TiReTe4 (Pmmn) by rev-vdW-DF2 => formation energy from the elements -0.29 eV/atom
CrRhNi₂ (I4̄m2) by PBEsol => a-axis length 3.575 Å, unit-cell edge length c 7.202 Å, density ρ 9.823 g/cm³, mean nearest-neighbor separation 2.528 Å
Nb₃MoSe₂Te₆ (P3m1), -0.5% uniaxial strain parallel to [11̄00] by rev-vdW-DF2 => calculated band gap 0.00 eV
CaIrO3-type Fe₂O₃, -2.4% equibiaxial strain in (010) by rigid-ion Morse (force field) => strain energy per atom 15.89 meV per atom, mean in-plane normal stress in the tension-positive convention -12.29 GPa
NaCl-type HgSe, initial structure: I4/mmm by r2SCAN => N(E) within ~0.2 eV of E_F 0.506 states/eV per atom, average v_F 6.012 10⁵ m/s, E − E_rocksalt 0.00 meV per atom
TiCo₂IrSi₅ (P3m1), +1% equibiaxial strain in (0001) by MS-PBEl => cell volume per atom 14.2 Å³/atom
Pb₄SSeTe₂ (C2) by HSE06 => density ρ 7.807 g/cm³, mean nearest-neighbor separation 2.997 Å, a-axis length 8.879 Å, unit-cell edge length b 18.10 Å, unit-cell edge length c 7.724 Å, lattice angle β of the conventional cell 125.0 °
Th3P4-type Hf₃N₄, -1.5% equibiaxial strain in (110) by DD-r²SCANH+SOC => calculated band gap 1.81 eV; vs lab value: unstrained Hf3N4 (cubic Th3P4 type, I-43d): band gap = 1.8 eV (nearly direct; spectroscopy combined with theory, soft X-ray spectroscopy)
La5As4P (I4/mmm) by AM05 => N(E) within ~0.2 eV of E_F 0.099 states/eV per atom
C₂Cl₃N (Cmc2₁), at a pressure of 3 GPa by r²SCAN+D3(BJ) => harmonic mean of the directional hole effective masses 1.732 m0
CuPt₃Au₃In₃ (P3m1) by PET-OMat-S (machine-learned potential) => cell volume per atom 19.4 Å³/atom
Mg2GaAl2 (P2/m) by HSE06 => cell volume per atom 18.8 Å³/atom